CdSiBi$_2$ (I$\bar{4}$2d), uniaxial strain ε = +1% along [100] | PBEsol | total energy per atom referenced to zero strain: 0.328 meV/atom | uniaxial stress σ (positive in tension): 0.321 GPa
NiCu$_5$Sn$_2$ (Amm2), at the lattice parameters of AgCu$_5$Sn$_2$ | vdW-DF-cx (remark: doubtful) | density of electronic states g(E) within roughly 0.2 eV on either side of the Fermi level: 0.414 states/eV per atom
GaAl5N5Sb (R3) | PET-OMAD-S (machine-learned potential) | C$_{44}$: 59.51 GPa | Poisson's ratio (Hill): 0.277 | longitudinal wave velocity of the polycrystalline aggregate: 7.453 km/s | transverse acoustic velocity v$_T$ in polycrystalline form: 4.140 km/s | elastic-constant Debye temperature T$_D$: 585.7 K
AlSCl (C2/m) | HSE06+D3(BJ) | calculated minimum direct energy gap: 5.033 eV
HfGeO$_4$ (Cmmm) | PET-OMAD-S (machine-learned potential) (remark: without LO-TO splitting) | highest optical phonon frequency at Γ: 790 cm⁻¹
Ba$_2$Cu$_2$In (Immm) | HSE06 (remark: doubtful: this method may have relaxed the cell to another structure than the given one) | density of electronic states g(E) within roughly 0.2 eV on either side of the Fermi level: 0.588 states/eV per atom
Mo$_2$B$_3$ (Imm2) | HSE06 | incompressibility: 327 GPa
MoNiCuAl (F-43m) | PBEsol | cell volume per atom: 12.8 Å^3/atom